| Compound | Symmetry | System | Functional | Result | experimental value |
|---|---|---|---|---|---|
| HfCuSi2 | P4/nmm | - | DFT-r2SCAN | bulk modulus 143 GPa | - |
| Sr2(CN2)F2 | P-3m1 | - | DFT-r2SCAN | net magnetic moment 0.00 μB/atom | - |
| Th4PS3 | Pm-3m | - | the RPA on the volume (on r2SCAN's orbitals) | volume by the RPA 23.32 Å³ per atom | - |
| BaZnO2 | P3121 | (01-12) surface | DFT-r2SCAN | surface energy 0.84 J/m2 | - |
| Ag2CdGeTe4 | I-4 | - | r2SCAN+rVV10 | shear modulus 14 GPa; Young's modulus 37 GPa | - |
| Mn6Co5Ge | Cmmm | - | DFT-r2SCAN | shear modulus 100 GPa; Young's modulus 227 GPa | - |
| SrCd2As2 | P-3m1 | - | r2SCAN+rVV10 | bulk modulus 55 GPa | - |
| Hf3O3N2 | Cmcm | - | DFT-HSE06 | calculated band gap 4.58 eV | - |
| Sc3Cu2Ga | P-3m1 | - | DFT-r2SCAN | density 5.22 g/cm³; energy above competing phases 7 meV/atom; cohesive energy 4.20 eV/atom; states at Fermi level 0.68 per eV per atom | - |
| Y2Si3O3N4 | P-42_1m | - | DFT-r2SCAN | bulk modulus 171 GPa | - |
| Hf3ZrO | Cm | - | DFT-r2SCAN | formation energy -1.14 eV/atom | - |
| AgAl3As2Se2 | P-4m2 | - | AFQMC on the volume (against r2SCAN) | correction by AFQMC to the volume -0.5 % | - |
| grattarolaite (Fe3O3(PO4)) | - | - | r2SCAN+U | density 4.03 g/cm³; energy above competing phases 6 meV/atom | density 4.06 g/cm³ (single crystal, 298 K, X-ray diffraction) |
| Ca4Hf4O11 | Pm | - | DFT-r2SCAN | shear modulus 90 GPa; Young's modulus 225 GPa | - |
| Y12Cu5Bi | Immm | - | DFT-r2SCAN | density 5.60 g/cm³; energy above competing phases 22 meV/atom; cohesive energy 4.21 eV/atom; states at Fermi level 0.83 per eV per atom | - |
| CuMnTeO6 | Pc | - | r2SCAN+U | net magnetic moment 0.22 μB/atom | - |